DFT results

| Crystal | System | Theory | Remark | Result |
|---|---|---|---|---|
| S-on-O substitution near the interface between an amorphous Al2O3 overlayer and a MoS2 monolayer | at a depth of 6.6 Å in amorphous Al2O3 from interface 1, 3-fold coordinated by Al | HSE06+D3(BJ) | one site in one model; includes a wider rearrangement of the stack; this method missed its lab check | transition level above valence band of monolayer MoS2 (+2/0) 0.80 eV; transition level below conduction band of monolayer MoS2 (+2/0) 1.32 eV; transition level above valence band of amorphous Al2O3 (+2/0) 1.63 eV; transition level below conduction band of amorphous Al2O3 (+2/0) 3.80 eV |
| hydrogen interstitial (H_i) in the vicinity of the monolayer MoS2/a-SiO2 interface | 0.4 Å on the monolayer MoS2 side of interface 1, bonded to 1 oxygen at charge +1 but to 1 hydrogen at charge -1 | HISS | one site in one model; includes a wider rearrangement of the stack; the defect moves or rebonds away from this site; its depth differs with its charge; the same calculation in HSE06 missed its lab check | transition level above valence band of monolayer MoS2 (+1/-1) 1.82 eV |
| S-on-O substitution near the interface between an amorphous HfO2 overlayer and a MoS2 monolayer | at a depth of 0.9 Å in amorphous HfO2 from interface 2, 3-fold coordinated by Hf | TASK | one site in one model; a nearby site is lower; a lower state of another sort isn't counted; includes a wider rearrangement of the stack; the same calculation in HSE06 missed its lab check | transition level above valence band of monolayer MoS2 (+2/0) 1.45 eV |